vapor-phase Ru(N2) splitting into one ruthenium atom and N2; r2SCAN-D4//ωB97X-D3(BJ) (remark: not checked against measurements; an atom's spin-orbit lowering may be too small); energy required to break the bond at T = 0 K: 0.96 eV
gas-phase dissociation SiBr(NMe2)2 → SiBr(NMe2) + NMe2; PBE0-D3(BJ)//ωB97X-D3(BJ) (remark: not checked against measurements); energy required to break the bond at T = 0 K: 2.00 eV
the gas-phase dissociation SbMe2(iPr) → SbMe(iPr) + CH3; PBE0-D3(BJ)//ωB97X-D3(BJ) (remark: not checked against measurements); energy required to break the bond at T = 0 K: 2.48 eV
unimolecular decomposition of GeOCl(g) to GeCl(g) and O(g); PBE0-D3(BJ)//ωB97X-D3(BJ) (remark: not checked against measurements); energy required to break the bond at T = 0 K: 3.98 eV
unimolecular decomposition of ScH3(g) to ScH2(g) and H(g); B2GP-PLYP-D3(BJ)//ωB97X-D3(BJ) (remark: not checked against measurements); energy required to break the bond at T = 0 K: 2.95 eV
gas-phase dissociation Hf(EtCp) → Hf + EtCp; ωB97M-V//ωB97X-D3(BJ) (remark: not checked against measurements; an atom's spin-orbit lowering may be too small); energy required to break the bond at T = 0 K: 4.16 eV
unimolecular decomposition of GeHF2(g) to GeF2(g) and H(g); CCSD(T)//ωB97X-D3(BJ) (remark: not checked against measurements); energy required to break the bond at T = 0 K: 1.00 eV
gas-phase dissociation i-C3F7CN → i-C3F7 + CN, parent molecule: heptafluoroisobutyronitrile; r2SCAN-D4//ωB97X-D3(BJ) (remark: not checked against measurements); energy required to break the bond at T = 0 K: 4.45 eV
the gas-phase dissociation InHMe2 → InMe2 + H; B2GP-PLYP-D3(BJ)//ωB97X-D3(BJ) (remark: not checked against measurements); energy required to break the bond at T = 0 K: 2.91 eV
bond scission in a free SiH(OH)3 molecule to form SiH(OH)2 and OH; PBE0-D3(BJ)//ωB97X-D3(BJ) (remark: not checked against measurements); energy required to break the bond at T = 0 K: 5.54 eV
bond scission in a free CF3CH2CHF2 molecule to form CF3CH2 and CHF2, parent molecule: 1,1,1,3,3-pentafluoropropane; r2SCAN-D4//ωB97X-D3(BJ) (remark: not checked against measurements); energy required to break the bond at T = 0 K: 3.67 eV
gas-phase dissociation Al(EtCp) → Al + EtCp; PBE0-D3(BJ)//ωB97X-D3(BJ) (remark: not checked against measurements); energy required to break the bond at T = 0 K: 3.88 eV
the gas-phase dissociation AlH2(NEtMe2) → AlH2 + NEtMe2; PBE0-D3(BJ)//ωB97X-D3(BJ) (remark: not checked against measurements); energy required to break the bond at T = 0 K: 1.19 eV
gas-phase dissociation Nb(NtBu)F3 → NbF3 + NtBu; ωB97M-V//ωB97X-D3(BJ) (remark: not checked against measurements; a ground state's spin is unsure); energy required to break the bond at T = 0 K: 5.51 eV
gas-phase dissociation SnCl4(SMe2) → SnCl4 + Me2S; r2SCAN-D4//ωB97X-D3(BJ) (remark: not checked against measurements); energy required to break the bond at T = 0 K: 0.56 eV
gas-phase dissociation AlCpCl2 → AlCpCl + Cl; PBE0-D3(BJ)//ωB97X-D3(BJ) (remark: not checked against measurements); energy required to break the bond at T = 0 K: 4.72 eV